crystal, case, theory, result
"β-Si3N4(0001) (θ_F = 6.0 nm⁻², θ_NH = 6.0 nm⁻²)", "ligand transfer F* + Sn(acac)2 → acac* + SnF(acac), which hands acac to a top Si atom (originally bonded to 3 N and 1 F), 1.50 nm^2 surface supercell", r2SCAN+rVV10, "oxygen-silicon distance in the transition-state geometry, for the bond that forms 1.74 Å; tin-fluorine distance in the transition-state geometry, for the bond that forms 2.11 Å; Sn-O distance at the transition state, a bond that the reaction breaks, shorter of two 2.52 Å; r‡(Sn-O), longer of two cleaved bonds 2.93 Å; r(F-Si) at the TS, bond broken 2.27 Å; minimum possible magnitude of the TS imaginary frequency 138 cm-1"
α-cristobalite SiO2(101) with an F coverage of 4.9 nm⁻², "ligand transfer F* + Hhfac → hfac* + HF, which hands hfac to a top Si atom (originally bonded to 3 O and 1 F), 1.63 nm^2 surface supercell", r2SCAN+rVV10, "oxygen-silicon distance in the transition-state geometry, for the bond that forms 1.72 Å; hydrogen-fluorine distance in the transition-state geometry, for the bond that forms 1.12 Å; r(H-O) at the TS, bond broken 1.21 Å; r(F-Si) at the TS, bond broken 2.00 Å; minimum possible magnitude of the TS imaginary frequency 162 cm-1"